HfZr₃O₈ in P1̄, (112) facet, terminated by 2 O, with 2 O and 2 O beneath | r2SCAN | filled surface states above valence top 0.33 eV | tensile surface stress averaged over directions 3.1 N/m
AgCu2SbS4 in I-42m, Sr on Ag's site, in the growth that favours it most | r2SCAN with HSE06 band edges | formation energy with Fermi level in mid gap 1.46 eV
stibnite Sb₂S₃, (201) facet, S-terminated, with 2 Sb beneath, from the bulk band edges | r2SCAN+rVV10 | ionization energy 5.59 eV
Rb2Mn(SO4)2·6H2O in P21/c, (10-2) surface, ending in H over H and H, from the bulk band edges | r2SCAN+U | ionization energy 5.06 eV
hexagonal MoSi₂, Ga_Si center | r2SCAN with HSE06 band edges (remark: Its formation energy is below zero at every Fermi level, so either the crystal takes up this defect in bulk, or a competing phase that would limit it isn't listed) | transition level above valence band (0/-1) 0.00 eV | transition level below conduction band (0/-1) 0.54 eV
beta-V₃S, dilute-limit Sb incorporation | r2SCAN (remark: it replaces S; with a chemical potential of -2.64 eV for the replaced atom) | heat of solution from its element 0.71 eV
Na₂Zn₂O₃ in P4₃2₁2, neutral V_Na center, Na-rich | r2SCAN | unrelaxed formation energy 4.02 eV
SrBi₂O₄ in C2/m, Hᵢ center | HSE06 | transition level above valence band (+1/-1) 3.40 eV | transition level below conduction band (+1/-1) 0.38 eV